First-principles data

Stillinger-Weber (force field) run on ordered ZnS0.25Se0.5Te0.25 (Pmm2) finished: bulk modulus = 81 GPa
optB88-vdW run on ordered Sr0.5Ca0.5O (I41/amd) finished: lowest optical phonon at the zone centre (negative if imaginary) = 143.3 cm⁻¹
DFT (PBEsol) run on IrPd3 (Pm-3m) finished: bulk modulus = 249 GPa
DFT (PBEsol) run on SrGe (P21/m) finished: density of states within about 0.4 eV of the Fermi level = 0.426 states/eV per atom